{"compound": "Cu₂GeSe₃", "space_group": "Cc", "system": "point defect v_{Se}, at (0.39, 0.42, 0.13) on Wyckoff site 4a, growth optimized to form this defect", "method": "r²SCAN with HSE06 band edges", "remark": "further charges may be stable", "formation energy at the VBM for charge state 0 [eV]": 1.31}